1. RbNa₃Cu₂As₂ [Pm]: DFT-r2SCAN magnitude of the Cu quadrupole coupling constant 45.8 MHz, highest ν_NQR(Cu) 23.0 MHz
2. VNiPt₃ [C2/c]: DFT-r2SCAN magnitude of the Ni quadrupole coupling constant 4.63 MHz, highest ν_NQR(Ni) 2.48 MHz
3. La3In2Ga2 [C2/m]: DFT-r2SCAN magnitude of the Ga quadrupole coupling constant 10.8 MHz, highest ν_NQR(Ga) 5.97 MHz
4. LaPd₂Ge₂ [I4/mmm]: DFT-r2SCAN magnitude of the Ge quadrupole coupling constant 30.8 MHz, highest ν_NQR(Ge) 5.13 MHz